Calculated properties

PBEsol on rescaled r2SCAN geometries gives a free-standing 0.67 nm thick (110) film of Rh (Fm-3m) (5 atomic layers, with 9.8 H atoms/nm² adsorbed in an ordered layer on the top face, 300 K, current along [1-10]) (remark: not checked against measurements; functionals differ widely on its moments) a width-normalized ballistic conductance of 13.3 G₀/nm, a ballistic conductance normalised to cross-sectional area of 1.54 ×10¹⁵ S/m², a Sharvin conductance per unit area relative to the bulk value of 0.663, a bulk-normalized conductivity (CRTA, same τ as bulk) of 0.504 and a ballistic conductance ratio G/G$_{clean}$ (same crystallographic direction) of 0.829.
RPBE on rescaled r2SCAN geometries gives a freestanding 2.35 nm (10$\bar{1}$0) film of elemental ruthenium (Ru) (P6$_{3}$/mmc) (20 atomic layers thick, both Ru surface layers 0.78 Å above the subsurface layer as cut, current in the [0001] direction at 300 K) (remark: not checked against measurements; functionals differ widely on its moments) a width-normalized ballistic conductance of 33.1 G₀/nm, a ballistic conductance normalised to cross-sectional area of 1.08 ×10¹⁵ S/m², a Sharvin conductance per unit area relative to the bulk value of 0.657, a bulk-normalized conductivity (CRTA, same τ as bulk) of 0.434 and a fraction of the ballistic conductance carried by the more conductive spin channel of 50 %.